Calculated properties

Within DFT-HSE06, a Re dopant on a Si site in fluorite-type NiSi2 (site fraction 1/32) is found to have a density of electronic states g(E) within roughly 0.4 eV on either side of the Fermi level of 0.244 states/eV per atom.